Simulation summary

## the aqueous cleavage of the Si-H bond of Si(GeH3)2(SiH3)-H (a cluster model of SiGe) by F⁻, 3 further explicit waters, etchant at 1 mol/L, associative path
PBE0-D3(BJ)/SMD//B3LYP-D4 results
remark: this method missed its lab check
ΔG‡ at 25 °C (maximum rise in G from the reactants or any prior minimum): 123.7 kJ/mol
log10 k (Eyring, per bond, k in s⁻¹, 25 °C, 1 M etchant): -8.9